crystal & symmetry & theory & result \\
\hline
Cl₈K₂NpSn & P2/m & r²SCAN+U & closest Np–Cl contact distance 2.60 angstrom; closest Sn–Cl contact distance 2.69 angstrom; closest K–Cl contact distance 3.00 angstrom \\
Rb2HgB9Se9 & P-1 & r²SCAN & distance between nearest boron atoms 1.76 angstrom; closest B–Se contact distance 1.92 angstrom; closest Hg–Se contact distance 2.56 angstrom; closest Rb–Se contact distance 3.46 angstrom \\
C₄H₁₀Cl₄O₂W & Cc & r²SCAN+rVV10 & closest H–C contact distance 1.09 angstrom; closest C–O contact distance 1.45 angstrom; closest W–O contact distance 2.15 angstrom; closest W–Cl contact distance 2.32 angstrom \\
InNiSc & P6̄2m & r²SCAN & closest Ni–In contact distance 2.60 angstrom; closest Sc–Ni contact distance 2.81 angstrom \\
BP₂Ti₆ & P6̄2m & r²SCAN & closest Ti–B contact distance 2.31 angstrom; closest Ti–P contact distance 2.55 angstrom \\
GeHf₃Sb₂Zr₃ & P6̄2m & r²SCAN & closest Zr–Ge contact distance 2.70 angstrom; closest Zr–Sb contact distance 2.90 angstrom; closest Hf–Ge contact distance 3.00 angstrom \\
MoNiPd4 & P2/m & r²SCAN & closest Mo–Pd contact distance 2.60 angstrom; closest Ni–Pd contact distance 2.63 angstrom \\
dimanganese nitride & P3̄1m & r²SCAN & closest Mn–N contact distance 2.02 angstrom \\
InPd₄Pt₂ & C2/m & r²SCAN & distance between nearest platinum atoms 2.76 angstrom; closest Pd–In contact distance 2.77 angstrom; distance between nearest palladium atoms 2.78 angstrom \\
C₆H₄CoN₄O₂ & P2₁2₁2₁ & r²SCAN+rVV10 & closest C–H contact distance 1.08 angstrom; distance between nearest nitrogen atoms 1.14 angstrom; closest C–O contact distance 1.25 angstrom; closest C–N contact distance 1.34 angstrom; distance between nearest carbon atoms 1.38 angstrom; closest Co–O contact distance 1.99 angstrom \\
AuIn₂Sc & P4/mmm & r²SCAN & closest Au–In contact distance 3.08 angstrom; closest Sc–In contact distance 3.08 angstrom \\
La₄Mg₂O₁₂RuSr₂ & I4/mmm & r²SCAN & closest Mg–O contact distance 1.94 angstrom; closest Ru–O contact distance 1.94 angstrom; closest La–O contact distance 2.33 angstrom; closest Sr–O contact distance 2.34 angstrom \\
Pa₂Se₆Zr & C2/m & r²SCAN+rVV10 & closest Zr–Se contact distance 2.69 angstrom; closest Pa–Se contact distance 2.83 angstrom \\
CrCoIr6 & P-6m2 & r²SCAN & closest Co–Ir contact distance 2.65 angstrom; closest Cr–Ir contact distance 2.65 angstrom \\
PbHgF4 & I4/mcm & r²SCAN & closest Hg–F contact distance 2.30 angstrom; closest Pb–F contact distance 2.53 angstrom \\
As₂Cd₄PRb & R3̄m & r²SCAN+rVV10 & closest Cd–As contact distance 2.64 angstrom; closest Cd–P contact distance 2.78 angstrom; closest Rb–As contact distance 3.49 angstrom \\